First-principles data

crystal & symmetry & functional & calculated band gap [eV] \\
\hline
Ca2W3O8 & Cm & HSE06 & 2.0 \\